Simulation summary

## ilmenite-type VCuO3 (space group R-3, no. 148)
r²SCAN+U results
birefringence at a wavelength of 589 nm: 0.001